Computed values

## amorphous gallium zinc oxide with an atomic Ga:Zn ratio of 1:1, Ga atom (bonded to 4 O; 3.64 Å from the defect) at an O vacancy (charge +2; the missing O was bonded to 2 Ga and 1 Zn; nearest metals Zn at 1.5 Å, Ga at 2.1 Å, Ga at 2.9 Å, Zn at 3.1 Å and Ga at 3.3 Å)
HSE06 on r²SCAN geometries results
remark: such values missed their lab check; a learned potential made the glass; includes a lasting rearrangement of the glass
⁷¹Ga quadrupole coupling constant (C_Q): -17.6 MHz

## amorphous indium gallium oxide with an atomic In:Ga ratio of 1:2, Ga atom (bonded to 5 O; 3.97 Å from the defect) at interstitial H (charge -1; as H on metal; nearest metals Ga at 1.6 Å, In at 1.9 Å, Ga at 2.9 Å, Ga at 3.3 Å and In at 3.6 Å)
r²SCAN results
remark: such values missed their lab check; a learned potential made the glass; usually not the lowest form at this charge
⁷¹Ga quadrupole coupling constant (C_Q): 12.8 MHz
EFG asymmetry parameter η: 0.49

## a-InGaZnO (In:Ga:Zn = 3:2:1), Ga atom (bonded to 4 O at 1.83 to 1.89 Å) (the lower in coupling of 2 such), defect-free, quenched sample 8
r²SCAN results
remark: such values missed their lab check; a learned potential made the glass
⁷¹Ga quadrupole coupling constant (C_Q): -18.7 MHz
EFG asymmetry parameter η: 0.61

## amorphous InGaZnO₄ with a low mass density of 4.75 g cm⁻³, Ga atom (bonded to 4 O; 3.07 Å from the defect) at an O vacancy (charge 0; the missing O was bonded to 2 In and 1 Ga; nearest metals Ga at 1.4 Å, In at 2.0 Å, In at 2.0 Å, Ga at 3.1 Å and Zn at 3.1 Å)
LAK on r²SCAN geometries results
remark: such values missed their lab check; a learned potential made the glass; the sign means little, as η is near 1
⁷¹Ga quadrupole coupling constant (C_Q): 16.5 MHz

## a-InGaZnO (In:Ga:Zn = 1:4:1), Ga atom (with a share of the trapped electrons; neighbours O at 1.85, 1.91 and 2.02 Å; nearest metal In at 2.67 Å; 1.52 Å from the defect) at an O vacancy (charge 0; the missing O was bonded to 1 In, 1 Ga and 1 Zn; nearest metals Ga at 1.5 Å, In at 1.6 Å, Zn at 2.2 Å, Ga at 3.3 Å and Ga at 3.6 Å)
r²SCAN results
remark: such values missed their lab check; a learned potential made the glass
⁷¹Ga quadrupole coupling constant (C_Q): 28.2 MHz
EFG asymmetry parameter η: 0.77

## a-InGaZnO (In:Ga:Zn = 1:3:6), Ga atom (bonded to 5 O; 3.70 Å from the defect) at an O vacancy (charge 0; the missing O was bonded to 3 In and 1 Zn; nearest metals In at 2.0 Å, Zn at 2.4 Å, In at 2.5 Å, In at 2.5 Å and In at 3.0 Å)
HSE06 on r²SCAN geometries results
remark: such values missed their lab check; a learned potential made the glass; it may ionize in a larger cell
⁷¹Ga quadrupole coupling constant (C_Q): -26.4 MHz

## amorphous Ga2O3, Ga atom (bonded to 4 O; 2.88 Å from the defect) at interstitial H (charge -1; as a hydroxyl; nearest metals Ga at 2.4 Å, Ga at 2.4 Å, Ga at 2.9 Å, Ga at 3.3 Å and Ga at 3.4 Å)
r²SCAN results
remark: such values missed their lab check; a learned potential made the glass; metals trap two of the electrons; includes a lasting rearrangement of the glass
⁷¹Ga quadrupole coupling constant (C_Q): 13.8 MHz
EFG asymmetry parameter η: 0.59

## amorphous Ga-Zn oxide (Ga:Zn = 5:1), Ga atom (bonded to 4 O at 1.81 to 1.90 Å), defect-free, quenched sample 4
HSE06 on r²SCAN geometries results
remark: such values missed their lab check; a learned potential made the glass
⁷¹Ga quadrupole coupling constant (C_Q): -19.9 MHz

## a-InGaZnO (In:Ga:Zn = 2:3:1), Ga atom (bonded to 4 O at 1.82 to 1.88 Å) (the higher in coupling of 2 such), defect-free, quenched sample 8
r²SCAN results
remark: such values missed their lab check; a learned potential made the glass
⁷¹Ga quadrupole coupling constant (C_Q): 14.8 MHz
EFG asymmetry parameter η: 0.61

## amorphous In-Ga oxide (In:Ga = 1:1), Ga atom (bonded to 4 O; 3.97 Å from the defect) at an O vacancy with one H 2.6 Å away (charge -1; as H on metal; the missing O was bonded to 2 In and 1 Ga; the metals nearest to the vacant site are Ga at 1.6 Å, In at 1.9 Å, In at 2.0 Å, Ga at 3.6 Å and In at 3.7 Å)
HSE06 on r²SCAN geometries results
remark: such values missed their lab check; a learned potential made the glass; metals trap two of the electrons, and in HSE06 such forms are almost never as stable as charge +1
⁷¹Ga quadrupole coupling constant (C_Q): -21.5 MHz

## amorphous indium gallium oxide with an atomic In:Ga ratio of 1:5, Ga atom (bonded to 5 O at 1.90 to 1.98 Å), defect-free, quenched sample 6
HSE06 on r²SCAN geometries results
remark: such values missed their lab check; a learned potential made the glass
⁷¹Ga quadrupole coupling constant (C_Q): 13.5 MHz

## amorphous indium gallium oxide with an atomic In:Ga ratio of 2:1, Ga atom (with a share of the trapped electrons; neighbours O at 1.83, 1.88 and 1.90 Å; nearest metal In at 2.95 Å; 2.68 Å from the defect) at an O vacancy holding one H (charge -1; as H on metal; the missing O was bonded to 4 In; nearest metals In at 2.1 Å, In at 2.2 Å, In at 2.3 Å, In at 2.4 Å and Ga at 2.7 Å)
r²SCAN results
remark: such values missed their lab check; a learned potential made the glass; it may ionize in a larger cell; metals trap two of the electrons, and in HSE06 such forms are almost never as stable as charge +1
⁷¹Ga quadrupole coupling constant (C_Q): 18.4 MHz
EFG asymmetry parameter η: 0.09

## amorphous Ga-Zn oxide (Ga:Zn = 2:1), Ga atom (bonded to 4 O; 3.57 Å from the defect) at interstitial H (charge -1; as H on metal; nearest metals Ga at 1.6 Å, Ga at 3.3 Å, Ga at 3.4 Å, Ga at 3.5 Å and Ga at 3.5 Å)
HSE06 on r²SCAN geometries results
remark: such values missed their lab check; a learned potential made the glass; usually not the lowest form at this charge; the sign means little, as η is near 1
⁷¹Ga quadrupole coupling constant (C_Q): 15.2 MHz

## a-InGaZnO (In:Ga:Zn = 2:1:2), Ga atom (bonded to 4 O; 3.65 Å from the defect) at an O vacancy (charge +2; the missing O was bonded to 2 In and 1 Ga; nearest metals Ga at 2.0 Å, In at 2.4 Å, In at 2.4 Å, Zn at 3.1 Å and Ga at 3.3 Å)
HSE06 on r²SCAN geometries results
remark: such values missed their lab check; a learned potential made the glass; the sign means little, as η is near 1
⁷¹Ga quadrupole coupling constant (C_Q): 7.7 MHz

## amorphous gallium zinc oxide with an atomic Ga:Zn ratio of 1:2, Ga atom (bonded to 4 O at 1.81 to 1.88 Å) (the lower in coupling of 2 such), defect-free, quenched sample 3
HSE06 on r²SCAN geometries results
remark: such values missed their lab check; a learned potential made the glass
⁷¹Ga quadrupole coupling constant (C_Q): -12.0 MHz

## a-InGaZnO (In:Ga:Zn = 3:1:1), Ga atom (bonded to 4 O; 3.29 Å from the defect) at an O vacancy (charge +2; the missing O was bonded to 2 In and 1 Ga; nearest metals Ga at 1.7 Å, In at 2.1 Å, In at 2.3 Å, In at 3.2 Å and Ga at 3.3 Å)
r²SCAN results
remark: such values missed their lab check; a learned potential made the glass
⁷¹Ga quadrupole coupling constant (C_Q): -24.9 MHz
EFG asymmetry parameter η: 0.85

## amorphous indium gallium oxide with an atomic In:Ga ratio of 3:1, Ga atom (bonded to 4 O at 1.83 to 1.93 Å), defect-free, quenched sample 6
r²SCAN results
remark: such values missed their lab check; a learned potential made the glass
⁷¹Ga quadrupole coupling constant (C_Q): -11.8 MHz
EFG asymmetry parameter η: 0.54

## a-InGaZnO (In:Ga:Zn = 1:2:1), Ga atom (bonded to 4 O; 2.54 Å from the defect) at interstitial H (charge -1; as a hydroxyl; nearest metals Ga at 2.5 Å, Ga at 2.5 Å, Ga at 2.8 Å, In at 2.8 Å and In at 3.0 Å)
HSE06 on r²SCAN geometries results
remark: such values missed their lab check; a learned potential made the glass; it may ionize in a larger cell; metals trap two of the electrons, and in HSE06 such forms are almost never as stable as charge +1; includes a lasting rearrangement of the glass
⁷¹Ga quadrupole coupling constant (C_Q): -10.5 MHz